Simulation summary

According to RPBE on r²SCAN geometries, one impact of a neutral 25 eV Ar atom on (2×1)-reconstructed silicon (100) surface with one bromine atom bonded to each dimer atom (incident along the normal, on a line that passes 0.53 Å from Si 2.5 Å below the top and 1.39 Å from Si 3.8 Å below the top, slab at 0 K, at the moment of the greatest force on the projectile) (remark: not checked against measurements; one trajectory, not a mean) has a potential energy with respect to the substrate at rest and the projectile at infinite separation of 13.58 eV. At the PBEsol on r²SCAN geometries level, one impact of a neutral 8 eV He atom on bare W(100) (incident along the normal, on a line that passes 1.45 Å from W at the top and 1.35 Å from W 1.5 Å below the top, slab at 0 K, at the moment of the greatest force on the projectile) (remark: not checked against measurements; one trajectory, not a mean) shows a potential energy with respect to the substrate at rest and the projectile at infinite separation of 2.93 eV. At the r²SCAN+rVV10 on r²SCAN geometries level, one impact of a neutral 25 eV Ar atom on chlorinated monoclinic HfO2(-111), with 2.3 terminal Cl and 6.9 bridging Cl per nm² (incident along the normal, on a line that passes 0.48 Å from Cl 1.1 Å above the top and 1.72 Å from Hf 0.6 Å below the top, slab at 0 K, at the moment of the greatest force on the projectile) (remark: not checked against measurements; one trajectory, not a mean) shows a potential energy with respect to the substrate at rest and the projectile at infinite separation of 11.43 eV. According to PBEsol on r²SCAN geometries, one impact of a neutral 5 eV F atom on Cu(111) without adsorbates (incident perpendicular to a 0 K slab, targeted 0.1 Å from the uppermost Cu atom, undeflected path passing 0.10 Å from a top Cu atom and 1.36 Å from one 2.1 Å below the top, at the instant of peak force on the projectile) (remark: not checked against measurements; one trajectory, not a mean) has a potential energy with respect to the substrate at rest and the projectile at infinite separation of 2.92 eV. At the PBEsol on r²SCAN geometries level, one impact of a neutral 14 eV Ar atom on graphite(0001) (incident at 45° from the normal, on a line that passes 1.90 Å from C at the top and 0.92 Å from C at the top, slab at 0 K, at the moment of the greatest force on the projectile) (remark: not checked against measurements; one trajectory, not a mean) shows a potential energy with respect to the substrate at rest and the projectile at infinite separation of 4.24 eV. According to PBEsol on r²SCAN geometries, one impact of a neutral 14.3 eV Xe atom on Pt(111) without adsorbates (incidence angle 45° from the surface normal, impact parameters 1.53 and 1.54 Å to two top-layer Pt atoms, slab at 0 K, at peak force on the projectile) (remark: not checked against measurements; one trajectory, not a mean) has a potential energy with respect to the substrate at rest and the projectile at infinite separation of 3.93 eV. At the r²SCAN+rVV10 on r²SCAN geometries level, one impact of a neutral 25 eV H atom on Mo(110) without adsorbates (incident perpendicular to a 0 K slab, targeted 0.1 Å from the uppermost Mo atom, undeflected path passing 0.10 Å from a top Mo atom and 1.47 Å from one 2.1 Å below the top, at the instant of peak force on the projectile) (remark: not checked against measurements; one trajectory, not a mean; leaves out the loss to the electrons, which may be larger) shows a potential energy with respect to the substrate at rest and the projectile at infinite separation of 24.62 eV. At the HSE06 on r²SCAN geometries level, one impact of a neutral 25 eV Ar atom on clean Si0.5Ge0.5(100) with the p(2×2) buckled-dimer reconstruction (incident along the normal, on a line that passes 0.68 Å from Ge 4.4 Å below the top and 1.25 Å from Si 5.8 Å below the top, slab at 0 K, at the moment of the greatest force on the projectile) (remark: not checked against measurements; one trajectory, not a mean) shows a potential energy with respect to the substrate at rest and the projectile at infinite separation of 17.70 eV. At the RPBE on r²SCAN geometries level, one impact of a neutral 25 eV Ar atom on monolayer of MoS2 (incident along the normal, on a line that passes 1.44 Å from S at the top and 1.89 Å from S at the top, slab at 0 K, at the moment of the greatest force on the projectile) (remark: not checked against measurements; one trajectory, not a mean) shows a potential energy with respect to the substrate at rest and the projectile at infinite separation of 10.64 eV. According to r²SCAN+rVV10 on r²SCAN geometries, one impact of a neutral 25 eV Ar atom on NH2/NH-terminated amorphous Si3N4 after structural rearrangement (incident along the normal, aimed at a point 0.1 Å from the middle of the widest gap between the top atoms, on a line that passes 1.87 Å from H 2.1 Å below the top and 0.54 Å from N 3.1 Å below the top, slab at 0 K, at the moment of the greatest force on the projectile) (remark: not checked against measurements; one trajectory, not a mean; a learned potential made the glass) has a potential energy with respect to the substrate at rest and the projectile at infinite separation of 9.12 eV.